First-principles data

Within GGA-PBEsol, the calcium copper cadmium phosphide Ca<sub>3</sub>Cu<sub>2</sub>Cd<sub>2</sub>P<sub>4</sub> [P-3m1] (remark: without LO-TO splitting) is found to have a highest optical phonon frequency at Γ of 284 cm⁻¹.